* Be4GeSiSe4 (space group R3m): r2SCAN volume per atom 18.2 Å³ per atom
* Ni₁₄O₁₅ (space group I4/m, #87), (001)-oriented surface: r2SCAN surface formation energy 1.03 J/m^2
* K₃NaMg₂Si₂O₈ (space group P4̄, #81), (201)-oriented surface: r2SCAN+rVV10 (remark: may be polar) surface formation energy 1.03 J/m^2
* Si2O3Se (space group Ima2): an optimally tuned hybrid (PBE-based, with a spin-orbit correction) calculated difference between the minimum direct gap and the fundamental gap with the optimally tuned hybrid functional 0.00 eV
* TaO₂Br (space group Cmcm, #63): r2SCAN electronic dielectric constant 4.36, frequency of the lowest-lying optic mode at the zone centre -40 cm⁻¹, maximum zone-center phonon frequency with LO-TO splitting 857 cm⁻¹
* Ru₂SeS₃ (space group R3̄, #148): r2SCAN enthalpy of formation -0.62 eV per atom
* MgSnAsP (space group I2₁2₁2₁, #24): r2SCAN+rVV10 max. principal κL (300 K, BTE, r2SCAN) 13.13 W/m·K
* Mn₃CoPd₂ (space group P3̄m1, #164), (112̄0)-oriented surface: r2SCAN surface formation energy 1.81 J/m^2
* pyrite-type CdS₂ (space group Pa3̄, #205): r2SCAN crystallographic density Dx 4.59 g/cm³, decomposition energy (negative if stable) 51 meV/atom, atomisation energy per atom 2.82 eV per atom
* Bi₂O₂Te (space group I4/mmm, #139): r2SCAN crystallographic density Dx 9.43 g/cm³, decomposition energy (negative if stable) -7 meV/atom, atomisation energy per atom 3.46 eV per atom
* Tl4RuF6 (space group R-3c): HSE06 calculated band gap 1.90 eV
* CuAuSiTe₃ (space group Cc, #9), temperature: 300: Boltzmann equation in r2SCAN orientation-averaged phonon thermal conductivity at 300 K from r²SCAN Boltzmann transport calculations 0.58 W/m·K, mean phonon Γ/ω at 300 K (r2SCAN BTE) 5.78 %, relative coherence contribution to the lattice thermal conductivity at 300 K (BTE, r2SCAN) 16.29 %
* CsTaMoReTe₃ (space group P2₁/m, #11): r2SCAN ρph(300 K) along the best-conducting direction (r2SCAN) 74.17 μΩ cm, r2SCAN electrical resistivity anisotropy ratio (max/min) 55.79, Ziman resistivity ρe-ph at T = 77 K (r²SCAN) 35.76 μΩ cm, r2SCAN phonon-limited TCR at 300 K 0.357 % per K, electron transport lifetime τtr at 300 K (Drude model, r2SCAN) 10.1 fs, intraband plasma energy at the r2SCAN level 1.54 eV
* Cs₂Sr₂SbAsO₆ (space group P2₁, #4): G0W0@r2SCAN (with r2SCAN's spin-orbit coupling added) calculated Eg^dir (G0W0+SOC) 5.89 eV, calculated difference between the direct and fundamental band gaps (G0W0+SOC) 0.09 eV
* CsGa₃F₉ (space group P6/mmm, #191): r2SCAN signed spin polarisation of the current (majority +, minority −) 0.00 %, lowest Drude plasma frequency in any crystal direction 1.76 eV, plasma frequency maximized over polarization directions 3.19 eV, ρλ 65.9 10⁻¹⁶ Ω m², ρ × λ (best axis) 37.3 10⁻¹⁶ Ω m², ρλ along the worst axis 106.8 10⁻¹⁶ Ω m²
* Zr₄O₅N₂ (space group Cc, #9), temperature: 300: r2SCAN max. principal κL (300 K, BTE, r2SCAN) 4.71 W/m·K, Tr(κL)/3 of the isotopically pure material at 300 K (BTE, r2SCAN functional) 4.12 W/m·K, τ_4ph⁻¹/τ_tot⁻¹ for heat-carrying modes (r2SCAN-BTE, T = 300 K) 12.9 %, mean free path above which phonons carry half of the heat at 300 K (Boltzmann transport, r²SCAN) 57.8 nm, r2SCAN phonon thermal conductivity in the a direction at 300 K from Boltzmann transport theory 4.44 W/m·K, κph(300 K) parallel to b from the Peierls–Boltzmann equation at the r²SCAN level 3.85 W/m·K
* Cs8Pt (space group I4/m), (110) surface: r2SCAN surface formation energy 0.08 J/m^2
* Cs₂HgCd₄SnSe₈ (space group C2/c, #15), temperature: 300, mass of: Hg, mass: 112.4: Boltzmann equation in r2SCAN+rVV10, with Hg's mass set to 112.4 share of κ_lat due to interband phonon tunnelling at 300 K (r2SCAN, Boltzmann equation, mass substitution on one element) 61.24 %, four-phonon contribution to the total scattering rate of heat-carrying phonons at 300 K with one element's mass modified (BTE, r2SCAN) 30.9 %, phonon MFP at 50% κL accumulation at 300 K from the r2SCAN BTE with the atomic mass of one element modified 2.6 nm, κph,a (300 K, r2SCAN BTE, modified mass for one atomic species) 0.29 W/m·K, κl,b (300 K, BTE, r2SCAN, mass substitution on one element) 0.30 W/m·K, lattice thermal conductivity along the c axis at 300 K (BTE, r2SCAN, one element's mass modified) 0.23 W/m·K
* BaV₂O₆ (space group Pbam, #55), (101)-oriented surface: r2SCAN+rVV10 surface formation energy 0.64 J/m^2
* NaPbPd₆O₈ (space group Pm3̄, #200): r2SCAN crystallographic density Dx 8.58 g/cm³, decomposition energy (negative if stable) 29 meV/atom, atomisation energy per atom 4.00 eV per atom, electronic DOS g(EF) 0.60 per eV per atom
* GaGeP (space group P3m1, #156), temperature: 300: Boltzmann equation in r2SCAN r²SCAN-calculated mean κph at 300 K 44.6 W/m·K, κ_lat along the lowest-conductivity axis (T = 300 K, BTE, r²SCAN) 37.55 W/m·K, ratio of largest to smallest principal lattice thermal conductivity at 300 K from the phonon Boltzmann equation at the r²SCAN level 1.28, mean phonon Γ/ω at 300 K (r2SCAN BTE) 0.50 %, relative coherence contribution to the lattice thermal conductivity at 300 K (BTE, r2SCAN) 0.00 %
* LaRhC₂ (space group P4₁, #76): HSE06 calculated band gap 0.19 eV
* VF₂ (space group P2/m, #10), temperature: 300: Boltzmann equation in PET-OMat, on a structure that the potential relaxed and DFT didn't MLIP-BTE ⟨κ_lat⟩ at 300 K 11.78 W/m·K, highest principal lattice thermal conductivity at 300 K from the Peierls–Boltzmann equation with a machine-learned force field 21.82 W/m·K, LTC in the most thermally resistive direction at 300 K from the phonon Boltzmann equation with MLIP force constants 5.85 W/m·K, max-to-min anisotropy ratio of the phonon thermal conductivity at 300 K from BTE calculations with a machine-learned force field 3.73, average lattice thermal conductivity without isotope scattering at 300 K from the Boltzmann transport equation with a machine-learned interatomic potential 11.78 W/m·K, phonon ⟨Γ/ω⟩ at 300 K (MLIP, BTE) 1.20 %
* Cs₂NaNiPd₂RhTe₆ (space group C2/m, #12): HSE06 calculated minimum direct energy gap 1.16 eV
* HgTaSe₂ (space group P6̄m2, #187), gap: HSE06: Meep, on r2SCAN+rVV10 reticle-induced offset in best focus between two pitches 6.4 nm, dense L/S contrast of the mask 95.3 %
* Li₂BaSn₂Te₄ (space group R3̄m, #166): r2SCAN+rVV10 crystallographic density Dx 5.25 g/cm³, decomposition energy (negative if stable) 64 meV/atom, atomisation energy per atom 3.41 eV per atom
* GaAlGe₂Si₄Te₂ (space group R3m, #160): r2SCAN+rVV10 volume per atom 24.6 Å³ per atom
* chalcopyrite ZnSiN₂: r2SCAN volume per atom 10.2 Å³ per atom
* gugiaite (Ca₂BeSi₂O₇): HSE06 calculated band gap 6.89 eV
* PbFCl-type CaHBr: r2SCAN+rVV10 net magnetization 0.00 μB/atom
* Sm₅Mg₁₄Bi₅ (space group P4/mmm, #123): r2SCAN (remark: 4f moments left out) net magnetization 0.00 μB/atom
* In₃S₄ (space group R3̄m, #166): r2SCAN net magnetization 0.00 μB/atom